Simulation summary

DFT (r2SCAN) predicts that a Si substitutional on Al next to a Zr substitutional on Al (SiAl–ZrAl) in alpha-Al2O3 (R-3c, #167) (charge 0, C3 symmetry, atom: the defect's Si, with 3 O as neighbours) has an on-site IFC along the stiffest principal axis (rest of the lattice fixed) of 29.9 eV/Å², an intermediate principal value of the onsite force-constant tensor Φ_ii (all other atoms clamped) of 29.6 eV/Å² and a smallest eigenvalue of the on-site force-constant matrix with all other atoms held fixed of 29.5 eV/Å².
hybrid DFT (HSE06) gives an Al substitutional on Hf next to a Si substitutional on Hf (AlHf–SiHf) in HfO4Zr (Pc, #7) (polar orthorhombic phase, Hf and Zr in alternate (001) planes, charge 0, spin 1/2, about C1 symmetry, nucleus: O with 1 Al at 1.83 Å and 1 Zr at 2.15 Å, with the most spin) (remark: a lower, rearranged state exists) a ¹⁷O A-tensor eigenvalue of smallest magnitude of 60.9 MHz, an intermediate-magnitude principal value of the ¹⁷O hyperfine tensor of 61.8 MHz, a principal component of A(¹⁷O) with the largest absolute value of -265 MHz and a core spin-polarisation contribution to A_iso(¹⁷O) of 93.4 MHz.
HSE06+rVV10 on r²SCAN+rVV10 geometries predicts that one Cs atom on free-standing monolayer 1H-MoSe2 with one Mo vacancy (where it lands, in a periodic sheet of 80 atoms) has a top filled electronic level, measured from the vacuum level on the side where the atom sits of -4.49 eV and an E_LUMO − E_vac (atom side) of -3.62 eV.
PBEsol ΔSCF on r²SCAN+rVV10 geometries predicts that a C atom (in CO; bonded to O, and to 4 Ta of the surface) of the adsorbed product of the step W(CO)5* → W(CO)4* + CO* (earlier: W(CO)6 dissociates at its bond to CO) on clean Ta(110) (adsorbate coverage of 0.81 per nm²) (remark: its lab check passed, but had no case like this; the product may have lower forms) has an E_B(C 1s) (E_F = 0, calibrated to one experimental line) of 284.34 eV.
r²SCAN+rVV10 gives the clean NbN(100) surface after uptake of 5.2 H atoms/nm² (0.78 nm² slab cell) (remark: a rebuilt layer, which a real surface needn't reach) a mean QTAIM (Bader) atomic charge of added H bonded to 1 N of 0.37 e and a mean H-N bond length for added H bonded to 1 N of 1.019 Å.
r²SCAN+rVV10 gives Hf0.5Zr0.5O2:Mg,Nb (6.25 and 12.5 cat%, respectively) in the monoclinic P21/c phase (0 GPa, Hf13Zr13Nb4Mg2O64 quasirandom supercell, single configuration) a mean Bader charge on Nb atoms of 2.86 e, a mean Bader charge on Hf atoms of 2.72 e, a mean Bader charge on Zr atoms of 2.68 e, a mean Bader charge on Mg atoms of 1.78 e and a mean Bader charge on O atoms of -1.33 e.
RPBE predicts that adsorbed Fe cluster of size n = 5 on Ti(0001) (lowest-energy geometry found, no chemical reaction with the support) (remark: the same calculation in r2SCAN+rVV10 missed its lab check; a larger cell may hold a lower, longer shape; rests on an intact structure that is metastable against reacting with the surface; the slab's magnetism may be an artefact; its magnetic state differs between methods) has a splitting energy into 3-atom + 2-atom adsorbed clusters of 0.46 eV.
DFT (r2SCAN) predicts that interstitial He in TiAl3 (I4/mmm) (most stable site, He next to 1 Ti and 4 Al, He taken from He gas) (remark: not checked against measurements) has a solution energy without ZPE correction of 3.50 eV and a dissolution energy including zero-point vibrational energy of 3.61 eV.
DFT (r2SCAN) predicts that a Zn atom (bonded to 5 O at 1.95 to 2.33 Å) in amorphous Ga-Zn-O with Ga:Zn = 5:1 (no defects, quench #4) (remark: such values missed their lab check; a learned potential made the glass; the sign means little, as η is near 1) has an electric quadrupole interaction constant C_Q(⁶⁷Zn) of -13.0 MHz and a quadrupolar asymmetry parameter η_Q of 0.96.
RPBE//rev-vdW-DF2 predicts that the elementary step HCOOH* ⟶ COOH* + H* on a Ru(10-15) surface precovered with trimethylenemethane, C(CH2)3, at 2.2 nm⁻² (1.35 nm² cell, tmm: trimethylenemethane) (remark: not checked against measurements; the layer rearranges into a lower form than its reference; an adsorbed state may be short-lived; the layer has a lower arrangement that the search missed; the search may have missed a lower arrangement of the layer) has an energy change of the surface reaction, each species adsorbed on its own of -0.58 eV.
DFT (r2SCAN) predicts that C on Si's site near the interface of SiO2 on Si(001) (model 3) (1.4 Å into the amorphous SiO2 from interface 2, at a site bonded to 4 O, Fermi level at the VBM of Si, against graphite and Si) (remark: one site in one model; not checked against measurements) has an E_form(q = 0) of 7.66 eV and an E_form(q = -1) of 9.67 eV.
DFT (r2SCAN) gives a Ga atom (bonded to 4 O; 3.82 Å from the defect) at an O vacancy holding one H (charge -1; as H on metal; the missing O was bonded to 1 Ga and 2 Zn; nearest metals Zn at 1.5 Å, Zn at 2.1 Å, Ga at 2.7 Å, Ga at 2.9 Å and Ga at 3.4 Å) in amorphous Ga-Zn-O with Ga:Zn = 1:1 (remark: not checked against measurements; a learned potential made the glass; metals trap two of the electrons; without the cell's charged background, about 0.2 eV higher per unit of positive charge; with the core hole its sign may differ) a Ga 1s binding energy shift without final-state effects, relative to the Ga average in the defect-free film of -0.11 eV and an initial-state gallium 1s core-electron binding energy minus that of the same atom without the defect of -0.19 eV.
HSE06 on r²SCAN geometries gives an O atom (bonded to 3 In and 1 Zn at 1.99 to 2.17 Å) in amorphous InGaZnO_x (In/Ga/Zn molar ratio 2/1/2) (no defects, quench #5) (remark: such values missed their lab check; a learned potential made the glass) a ¹⁷O C_Q of -2.09 MHz.
optB88-vdW//rev-vdW-DF2 gives SiH2CH3 adsorbed on Co/Si-terminated CoSi(100) precovered with 3.4 CH2CHCH2 per nm² (1.17 nm² cell) (remark: the same calculation in rev-vdW-DF2 missed its lab check on clean surfaces; the layer rearranges into a higher form than its reference, and a lower one may exist) a reaction energy to form it from the gases CH4, SiH4 and H2 of -0.25 eV and an adsorption energy relative to that on the clean surface (positive = destabilized) of 0.61 eV.
harmonic transition-state theory on r²SCAN+rVV10//rev-vdW-DF2 predicts that SiBrI3* dissociation into SiI3* and Br* on the Si-terminated C49-TiSi2(021) surface (a < c < b) (remark: the same calculation in rev-vdW-DF2 missed its lab check on barriers; the surface itself rearranges; an adsorbate has partly split; a lower path, on which other bonds change too, may exist; further bonds break past the saddle) has a base-10 logarithm of the per-site reverse rate constant in s⁻¹ at 300 °C and unit coverages of -7.7.
hybrid DFT (HSE06) predicts that a Sr substitutional on Zr (SrZr) in monoclinic O2Zr (P2_1/c, #14) (charge -1, spin 1/2, about C1 symmetry, nucleus: Sr with 7 O at 2.29 to 2.49 Å, part of the defect, 2.38 Å from the atom with the most spin) (remark: this charge is never the stable one; the isotropic part lacks core polarization) has a ⁸⁷Sr A-tensor principal component with the smallest absolute value of -11.4 MHz, an intermediate-magnitude principal value of the ⁸⁷Sr hyperfine tensor of -11.5 MHz and a strontium-87 hyperfine tensor eigenvalue with the largest absolute value of -27.2 MHz.
r²SCAN+rVV10//rev-vdW-DF2 predicts that CHCHCCHC adsorbed on the Si-terminated HfSi(210) surface (b < c < a) (remark: the same calculation in rev-vdW-DF2 missed its lab check) has a formation energy relative to CH4(g) and H2(g) of 6.22 eV.
PBEsol ΔSCF on r²SCAN+rVV10 geometries gives an O atom (in C2H6O3P; bonded to C and P; one of 2 alike) of the adsorbed product of the step O-H* + PO(OMe)3 → O-PO(OMe)2* + MeOH on hydroxylated α-cristobalite SiO2(101) (single silanols, 4.9 OH/nm²) (adsorbate coverage of 0.61 per nm²) (remark: its lab check passed, but had no case like this; the product may have lower forms) an O 1s core-level binding energy (CLBE, from the surface's pre-adsorption vacuum level, aligned to one measured peak) of 539.38 eV and an O 1s BE shift from the substrate signal of 1.44 eV.
DD-RSH-CAM gives O in an interstitial position (O_i) in monoclinic As2Se3 (remark: the guest may have taken a host atom's site) a nearest-neighbour distance d_NN of O (neighbour: As), charge +2 of 1.78 Å.
r²SCAN+rVV10 gives an O atom (bonded to H and C; donating an H bond to O) of intact adsorbed hexafluoroacetylacetone (enol) on fluorinated monoclinic HfO2(001) surface with 7.6 bridging F atoms per nm² (adsorbate coverage of 0.95 per nm²) (remark: one of several forms of this termination; the surface is metastable, as it has a lower form; at best metastable, as a reacted form is lower) an internuclear distance of the oxygen-hydrogen bond of 0.97 Å, an internuclear distance of the oxygen-carbon bond of 1.39 Å, a H···O distance of the donated hydrogen bond of 2.08 Å and a height above the topmost non-hydrogen atom of the adsorbate-free surface of 1.6 Å.
DFT (r2SCAN) gives ZnO (P63mc) with V on 2.78% of the Zn sites (1.2×10²¹ cm⁻³) (periodic array of neutral dopants, at the undoped r2SCAN lattice, no spin-orbit coupling) (remark: not checked against measurements) a centroid of the lowest majority-spin V d-derived conduction-band level above the VBM of 1.40 eV, an E_min(V d, majority spin, CB) − E_VBM of 1.38 eV, a top of the lowest spin-majority V d-derived band in the CB, measured from the VBM of 1.42 eV, an occupancy of the lowest majority-spin V d level in the conduction band of 100 % and a V weight of the lowest majority-spin V d level in the conduction band of 81 %.
hybrid DFT (HSE06) predicts that an In substitutional on Ga next to a vacancy on the Ga sublattice (InGa–VGa) in GaN (charge -1, spin 1, about Cs symmetry, nucleus: In with 4 N at 2.04 to 2.19 Å, part of the defect, 4.57 Å from the atom with the most spin) has a ¹¹⁵In nuclear quadrupole coupling constant of -242 MHz, an electric field gradient asymmetry parameter of 0.81, a Voronoi atomic spin population ρ of 0.001 electrons, a s contribution to the site's PAW-sphere spin magnetisation of -0.001 electrons and a N_d↑ − N_d↓ in the atom's PAW sphere of 0.002 electrons.
ωB97X-D3(BJ) gives the transition state of the gas-phase protolysis Ru(CH3)Cp(CO)2 + CH3OH → Ru(CH3O)(CH3)(CO)2 + CpH (singlet path) an unsigned imaginary frequency ν_i of 689 1/cm and a Hirshfeld charge of the first reactant fragment of 0.13 e.
DFT (r2SCAN) gives an O atom (bonded to 2 Ga and 1 Zn; 3.96 Å from the defect) at an O vacancy with one H 2.5 Å away (charge +1; as H on metal; the missing O was bonded to 3 Ga; the metals nearest to the vacant site are Ga at 1.8 Å, Ga at 2.2 Å, Ga at 2.3 Å, Zn at 2.8 Å and Ga at 3.1 Å) in amorphous InGaZnO_x (In/Ga/Zn molar ratio 1/4/1) (remark: not checked against measurements; a learned potential made the glass; without the cell's charged background, about 0.2 eV higher per unit of positive charge; with the core hole its sign may differ) an O 1s binding energy shift without final-state effects, relative to the O average in the defect-free film of -0.26 eV and an initial-state oxygen 1s core-electron binding energy minus that of the same atom without the defect of -0.45 eV.
PBEsol on HSE06 geometries gives a Hf substitutional on Y next to a N substitutional on O (HfY–NO) in cubic O3Y2 (charge -1, spin 1/2, on the Y site with 6 O at a mean 2.28 Å, about C1 symmetry, nucleus: Y with 6 O at 2.28 to 2.36 Å, with the most spin) (remark: hardly checked against measurements for such a metal; the orbital term is left out, and may be large; the isotropic part lacks core polarization) a ⁸⁹Y isotropic hyperfine coupling constant of -51.0 MHz and an axial component b of the ⁸⁹Y hyperfine tensor (where A∥ = a + 2b) of -1.89 MHz.
DFT (PBEsol) gives a single Cr adatom on Mg(0001) (remark: the same calculation in r2SCAN+rVV10 missed its lab check on barriers) a ΔE_hop, easy direction of 0.013 eV.
RPBE//rev-vdW-DF2 gives Ir(CH2CHCH2)2(CH2CHCH)(a) → Ir(CH2CHCH2)2(a) + CH2CHCH(a) on the iridium (100) surface an E_a from the adsorbed reactant of 0.27 eV.
r²SCAN on r²SCAN+rVV10 geometries gives a Ti atom (in C9H21O3Ti; bonded to 3 O, and to 2 O and Zn of the surface) of the adsorbed product of the step Ti(OiPr)4 → Ti(OiPr)3* + OiPr* on bare wurtzite ZnO(10-10) (coverage 0.75 per nm²) (remark: the product may have lower forms) a ground-state Bader charge of Ti of 2.26 e.
r²SCAN on HSE06 geometries predicts that B on a lattice site next to Mg on a lattice site (BC–MgC) in cubic diamond (C) (charge 0, spin 1/2, about Cs symmetry, nucleus: C with 4 C at 1.48 to 1.55 Å, 1.48 Å from the atom with the most spin) (remark: in a test radical the isotropic part was over 25% off the all-electron value) has a ¹³C isotropic hyperfine parameter a_iso of -15.3 MHz and a b(¹³C) (where A∥ = a + 2b) of 1.50 MHz.
HSE06 ΔSCF on r²SCAN+rVV10 geometries predicts that a Cl atom (bonded to Mo; Cl-Mo 2.54 Å) of intact adsorbed MoO2Cl2 on AlN(10-10) with one NH2 on each surface Al atom and one H on each surface N atom (adsorbate coverage of 1.08 per nm²) (remark: its lab check passed, but had no case like this) has a Cl 2p3/2 core-level binding energy (CLBE, from the surface's pre-adsorption vacuum level, aligned to one measured peak) of 202.04 eV.
r²SCAN-D4/SMD//B3LYP-D4 predicts that HF-mediated Si–N bond cleavage in the Si(OH)3-NH2 cluster model of SiN_x in water (microsolvated by 2 extra waters, 1 mol/L etchant, associative route) (remark: this method missed its lab check; ωB97M-V's Si-N barriers are far below those from measured etch rates) has a ΔG‡ at 25 °C (maximum rise in G from the reactants or any prior minimum) of 23.3 kJ/mol and a log10 of the per-bond transition state theory rate in s⁻¹ at 25 °C in 1 M etchant of 8.7.
DD-RSH-CAM predicts that Ag in an interstitial position (Ag_i) in O6Pb2TiZr (R3m, #160) (remark: this charge state isn't settled) has a nearest-neighbour distance d_NN of Ag (neighbour: O), charge +6 of 1.97 Å, a nearest-neighbour distance d_NN of Ag (neighbour: O), charge +5 of 1.96 Å, a nearest-neighbour distance d_NN of Ag (neighbour: O), charge +3 of 1.97 Å, a nearest-neighbour distance d_NN of Ag (neighbour: O), charge +2 of 2.13 Å, a nearest-neighbour distance d_NN of Ag (neighbour: O), charge +1 of 2.25 Å and a nearest-neighbour distance d_NN of Ag (neighbour: O), charge -1 of 2.30 Å.